Calculated properties

Q: What does revPBE give for fluorite-type SiO2 (Fm-3m, #225)?
A: The energy relative to the rutile structure is 1029 meV/atom.